Calculated properties

PdRuGdSi₂ (I4̄m2, #119), neutral silicon antisite on the palladium site, 25-atom simulation cell
functional: DFT-r2SCAN
density of electronic states g(E) within roughly 0.4 eV on either side of the Fermi level: 0.462 states/eV per atom
spin polarization near EF: -1.49 %
total spin moment ms of the cell: 36.05 μ_B
largest atomic spin magnetic moment: 7.081 μ_B

W₃NbS₂Se₆ (P3m1, #156), neutral tungsten-site vacancy (site 1 of 3), 36-atom simulation cell
functional: GFN1-xTB (tight binding)
density of electronic states g(E) within roughly 0.4 eV on either side of the Fermi level: 0.533 states/eV per atom

Co₂Zr (Fd3̄m, #227), neutral cobalt antisite on the zirconium site, 24-atom simulation cell
functional: TPSS
density of electronic states g(E) within roughly 0.4 eV on either side of the Fermi level: 1.260 states/eV per atom
spin polarization near EF: -36.82 %
total spin moment ms of the cell: 12.56 μ_B
largest atomic spin magnetic moment: 1.335 μ_B

Sn₂SiGe₃ (P3m1, #156), indium replacing tin (next to 3 Ge and 1 Si), 1 out of 8
functional: DFT-r2SCAN
density of electronic states g(E) within roughly 0.4 eV on either side of the Fermi level: 0.136 states/eV per atom

Ga₂BaH₂ (P3̄m1, #164), fluorine replacing hydrogen, 1 out of 12
functional: DFT (LDA)
density of electronic states g(E) within roughly 0.4 eV on either side of the Fermi level: 0.071 states/eV per atom

IrPdSi2 (Pmn21)
functional: DFT-PBE
density of electronic states g(E) within roughly 0.4 eV on either side of the Fermi level: 0.192 states/eV per atom

PdTeSe (P3m1, #156), neutral hydrogen interstitial, 27-atom simulation cell
functional: DFT-PBE
density of electronic states g(E) within roughly 0.4 eV on either side of the Fermi level: 0.427 states/eV per atom

Al₄CuPt₃ (R3, #146), cadmium replacing aluminum (next to 2 Cu and 5 Pt), doped with 12.5% cadmium
functional: revPBE
density of electronic states g(E) within roughly 0.4 eV on either side of the Fermi level: 0.163 states/eV per atom

L12 PtPd₃, neutral platinum-site vacancy, 32-atom simulation cell
functional: DFT-PBE
remark: doubtful
density of electronic states g(E) within roughly 0.4 eV on either side of the Fermi level: 1.631 states/eV per atom

Al₂Hf (Fd3̄m, #227)
functional: DFT-PBE
density of electronic states g(E) within roughly 0.4 eV on either side of the Fermi level: 0.387 states/eV per atom

WGeSi (I4mm, #107), neutral silicon antisite on the germanium site, 27-atom simulation cell
functional: DFT-PBEsol
density of electronic states g(E) within roughly 0.4 eV on either side of the Fermi level: 0.194 states/eV per atom

Pd₂Pt₂GeSi₃ (Pm, #6)
functional: DFT-r2SCAN
density of electronic states g(E) within roughly 0.4 eV on either side of the Fermi level: 0.245 states/eV per atom

Si₄GeC₃ (P4̄3m, #215), neutral silicon antisite on the carbon site, 32-atom simulation cell
functional: DFT-r2SCAN
remark: doubtful
density of electronic states g(E) within roughly 0.4 eV on either side of the Fermi level: 0.084 states/eV per atom

Ag3Au3Sn2 (P-6m2)
functional: DFT-PBEsol
remark: doubtful
density of electronic states g(E) within roughly 0.4 eV on either side of the Fermi level: 0.272 states/eV per atom

Si₇C₃ (Cm, #8)
functional: DFT-PBEsol
density of electronic states g(E) within roughly 0.4 eV on either side of the Fermi level: 0.210 states/eV per atom

α-Ta₂C, vanadium replacing tantalum, 1 out of 18
functional: DFT-PBEsol
density of electronic states g(E) within roughly 0.4 eV on either side of the Fermi level: 0.320 states/eV per atom